Computed values

[GGA-PBE] Nb3Sb (Pm-3n) (remark: doubtful): density of states within about 0.2 eV of the Fermi level = 0.498 states/eV per atom